Simulation summary

rev-vdW-DF2 predicts that the band of the C-C stretch of CH3 bonded to C (mixed with the rock of CH3 bonded to C; skeletal bend at S bonded to C and three Ru; one mode per cell) at the reacting site after the step EtSH → SEt* + H* (EtSH dissociates at a bond to H) on bare Ru(0001) (1.0 nm² cell) (remark: not checked against measurements; the product may have lower forms) has a per-cell infrared absorption intensity for light polarized normal to the surface of 1.1 km/mol.
r2SCAN gives an O atom (bonded to 2 In and 2 Ga; 3.49 Å from the defect) at an O vacancy (charge 0; the missing O was bonded to 3 In; nearest metals In at 1.9 Å, In at 1.9 Å, In at 2.0 Å, Ga at 3.5 Å and In at 3.8 Å) in a-InGaZnO (In:Ga:Zn = 3:1:1) (remark: such values missed their lab check; a learned potential made the glass) a ¹⁷O quadrupole coupling constant (C_Q) of 4.21 MHz and an asymmetry parameter η of the electric field gradient tensor of 0.58.
r2SCAN+rVV10 predicts that TaCl₅ adsorbate on Si(110) with a complete Si–H termination layer (coverage 0.80 per nm², intact) (remark: not checked against measurements) has a binding energy to the surface (negative if bound) of -0.46 eV.
r2SCAN ΔSCF on r2SCAN+rVV10 geometries gives a C atom (bonded to 3 H and C) of intact adsorbed EtCOOH on amorphous SiO₂ after drying, with 1.4 free OH/nm² and exposed, strained Si centers (coverage 0.69 per nm²) (remark: its lab check passed, but had no case like this; one small patch, and a learned potential made the glass; the surface is metastable, as it has a lower form; at best metastable, as a reacted form is lower) a C 1s BE (vs. E_vac of the adsorbate-free surface, one-point calibration to experiment) of 291.39 eV.
r2SCAN+rVV10 gives one Y atom on free-standing monolayer graphene with three missing atoms forming a trivacancy (at the transition state for passing through) (remark: the spin state depends on the k-mesh) a Hirshfeld spin moment of Y of 0.06 μB and a N↑ − N↓ of 1 μB.
HSE06-D3(BJ)//r2SCAN+rVV10 predicts that the reaction AsH2C(CH3)3(g) → AsHC(CH3)3* + H* (dissociative adsorption; AsHC(CH3)3 goes to the Si atom and H to the Ge atom) at neighbouring atoms of two dimers in one row (bare Si and bare Ge) on clean Si(001) 2×1 (2.36 nm² cell) (remark: r2SCAN+rVV10 missed its lab check on barriers; a state with two lone dangling bonds may have a lower, spin-polarized form) has an Ea from the adsorbed state of 0.57 eV, a transition state energy with respect to the isolated reactants of -1.14 eV and a reverse barrier of 0.98 eV.
r2SCAN gives polar orthorhombic (Pca21) Hf0.5Zr0.5O2 ((111) film at -1% biaxial strain, one quasi-random Hf16Zr16O64 cell) (remark: not checked against measurements) an average low-frequency dielectric constant at constant strain of 22.8, an εzz^S (static, z along the film normal) of 23.7, a direction-averaged optical permittivity of 4.88, a long-axis (a) static dielectric constant, strain-clamped of 19.9, a static dielectric tensor component ε22 at constant strain of 24.8 and an ε33^S (static, polar axis c) of 23.8.
r2SCAN + Landauer transport gives interstitial O at the asymmetric 104° grain boundary (2 -3 5)/(-1 0 -1) in MnP-type NiSi (site ranked 80 of 156 from the most stable by a learned potential, 0.79 solute atoms per nm²) (remark: this method missed its lab check on pure metals' clean boundaries; may depend on the cell's size; may not be converged) a segregation-induced change in GB specific resistance of 0.19 fΩ m², a specific resistance of 2.13 fΩ m², a R̄ (incident from (2 3̄ 5) grain) of 54.3 %, a R̄ (incident from (1̄ 0 1̄) grain) of 57.7 % and an areal Landauer conductance of 0.2637 ×10¹⁵ S/m².
PBEsol predicts that W substituting for Si at the (103)[010] symmetric tilt grain boundary in C11b WSi2 (one antisite atom per 1.00 nm²) (remark: not checked against measurements) has a Rice-Wang change in work of separation per antisite atom, with the antisite atom at its most stable site on either fracture surface (negative = embrittling) of -0.60 eV.
HSE06 gives O on N's site in wurtzite AlN in P63mc (charge 0, spin 1/2, about Cs symmetry, nucleus: N with 4 Al at 1.87 to 1.89 Å, 1.89 Å from the atom with the most spin, mean of 4 alike) (remark: this charge is never the stable one) a ¹⁴N A-tensor eigenvalue of smallest magnitude of 30.1 MHz, a ¹⁴N A-tensor eigenvalue of intermediate magnitude of 30.3 MHz, a ¹⁴N HFC tensor principal value of greatest magnitude of 35.6 MHz and a core spin-polarisation contribution to the ¹⁴N Fermi contact term of -1.08 MHz.
transition-state theory on ωB97M-V//r2SCAN+rVV10 predicts that the reaction O-H* + Si(nPr)(OMe)3 → O-Si(nPr)(OMe)2* + MeOH (Si(nPr)(OMe)3 = trimethoxy(propyl)silane) on a-HfO₂ with an OH site density of 6.7 sites/nm² (1.19 nm² cell, gas at 10 Pa) (remark: r2SCAN+rVV10 missed its lab check on sticking probabilities; one patch of a glass that a learned potential made; other bonds change too) has a decadic logarithm of the reverse reaction rate constant, k in s⁻¹, at 250 °C of 2.6.
r2SCAN gives the (415̄2) twin grain boundary in WC-structured WC (remark: not checked against measurements) a work of separation (W_sep) of 4.45 J m-2.
r2SCAN gives an In atom (neighbours O at 2.06, 2.19, 2.24 and 2.32 Å; H at 1.73 Å; nearest metal Zn at 2.94 Å; 1.73 Å from the defect) at an O vacancy holding one H (charge +1; as H on metal; the missing O was bonded to 3 Ga and 1 Zn; nearest metals Ga at 2.1 Å, Zn at 2.2 Å, Ga at 2.4 Å, Ga at 2.5 Å and Ga at 3.1 Å) in low-density amorphous structure of InGaZnO₄ at 5.53 grams per cubic centimetre (remark: not checked against measurements; a learned potential made the glass; the structure isn't a minimum in HSE06; without the cell's charged background, about 0.2 eV higher per unit of positive charge; with the core hole its sign may differ) an initial-state contribution to the In 1s binding energy shift from the average over In atoms in the defect-free film of 0.39 eV and an initial-state ΔBE(In 1s) vs. the same atom without the defect of 0.48 eV.
vdW-DF2 gives CO(ads) on TiN(111) with oxygen termination (1 ML, next nitrogen sites) and an H:O ratio of 1:3 in the terminating layer, H being bound to O (coverage 1.08 per nm², intact) (remark: not checked against measurements; an idealized termination) a binding energy to the surface (negative if bound) of -0.24 eV.
ωB97M-V/C-PCM//B3LYP-D4 with no outer waters predicts that the aqueous-phase reaction [Pb(NH₂OH)(H₂O)₅]²⁺ + NH₂OH → [Pb(NH₂OH)₂(H₂O)₃]²⁺ + 2 H₂O (ligand, in any protonation state: hydroxylamine) (remark: the same calculation in ωB97M-V/SMD missed its lab check) has a log10 of the complex formation constant at 25 °C of 1.0.
HSE06 gives a Br dopant on a Se site (Br(Se)) in 2H-molybdenum(IV) selenide (remark: a charge may not be stable; this method missed its lab check) a q_min (lowest stable charge state) of -1 e.
r2SCAN+rVV10 predicts that polar orthorhombic (Pca21) Hf₀.₅Zr₀.₅O₂ with N on 3.12% of the anion sites and compensating vacancies on 1.56% of the O sites (stress-free, one quasi-random Hf16Zr16O61N2 cell, uniform polarization reversal with the polar and spacer layers swapping roles) has a mean anion travel with respect to the cation sublattice of 0.553 angstrom and a mean effective charge of an anion over its switching displacement of -1.99 e.
r2SCAN+rVV10 gives the reaction O-H* + Ti(NMe2)4 → O-Ti(NMe2)3* + HNMe2 (Ti(NMe2)4 = tetrakis(dimethylamido)titanium) at a full inhibitor layer of aniline (bound by aniline + OH* → C6H6N* + H2O; 2.7 per nm²) on amorphous TiO2 with 4.1 OH per nm² (1.46 nm² cell) (remark: one patch of a glass that a learned potential made) a net Bader charge of the reacting O atom at the TS of -1.17 e, a net Bader charge of the reacting H atom at the TS of 0.57 e, a net Bader charge of the reacting Ti atom at the TS of 2.14 e and a net Bader charge of the reacting N atom at the TS of -1.20 e.
LC-ωPBE-D3(BJ)/SMD//B3LYP-D4 gives the aqueous cleavage of the Sn-O bond of Sn(OH)3-OSn(OH)2CH3 (a cluster model of a tin-oxo resist) by acid hydrolysis with H3O⁺ (3 further explicit waters, etchant at 1 mol/L, hydrolysis) (remark: this method missed its lab check; the metal has fewer neighbors than in many solids, so may react far more easily than its film; the metal may hold too few waters; ωB97M-V's barriers on metals are below measured ones; forms with a further bridge, which can be much lower, were left out) an overall free-energy barrier ΔG‡ (25 °C, largest climb from the reactants or any earlier minimum) of 58.1 kJ mol⁻¹ and a per-bond log10 TST rate (rate in s⁻¹) for 1 M etchant at T = 25 °C of 2.6.
r2SCAN+rVV10//rev-vdW-DF2 predicts that atomic Ti adsorbed on Si-terminated C54-TiSi2(111) precovered with 2.2 Ti(Cp) per nm² (1.82 nm² cell) (remark: the same calculation in rev-vdW-DF2 missed its lab check on clean surfaces; the program warned about an electronic state) has a formation energy referenced to solid Ti of -0.13 eV.
scalar-relativistic Hartree-Fock predicts that an isolated neutral Cr–Ga atom pair (lowest electronic state found, relative to the separate atoms) (remark: not checked against measurements) has a pair interaction energy at an interatomic distance of 2 Å of 2.012 eV, a pair interaction energy at an interatomic distance of 2.2 Å of 0.770 eV and a pair interaction energy at an interatomic distance of 2.4 Å of 0.192 eV.
r2SCAN gives Al-substituted polar orthorhombic HfO₂ with Al on 6.25% of cation sites, having compensating vacancies on 1.56% and uncompensated vacancies on 1.56% of its O sites (stress-free, one quasi-random Hf30Al2O62 cell) (remark: not checked against measurements) a calculated electronic band gap (counting any defect levels) of 1.86 eV.
B2GP-PLYP-D3(BJ)//ωB97X-D3(BJ) gives the gas-phase dissociative ionization e⁻ + AsEt → As⁺ + C2H5 + 2 e⁻ (remark: not checked against measurements; an atom's spin-orbit lowering may be too small) a thermochemical reaction threshold ΔE(0 K) of 11.88 eV.
r2SCAN predicts that an H atom (neighbours Ga at 1.78 Å (which has 4 O), In at 2.03 Å (5 O); nearest O at 2.40 and 2.59 Å) at interstitial H (charge -1; as H on metal; nearest metals Ga at 1.8 Å, In at 2.0 Å, Zn at 2.5 Å, In at 3.1 Å and Ga at 3.2 Å) in a-InGaZnO (In:Ga:Zn = 2:1:1) (remark: such values missed their lab check, which had only other elements; a learned potential made the glass; usually not the lowest form at this charge) has a nuclear quadrupole coupling constant C_Q of ²H of 0.031 MHz and an asymmetry parameter η of the electric field gradient tensor of 0.72.